tau-MnAl, Fe replacing Al (Fe<sub>Al</sub>), site fraction 1/16
functional: MACE-MPA-0 (machine-learned potential)
energy of substitution: 0.8 eV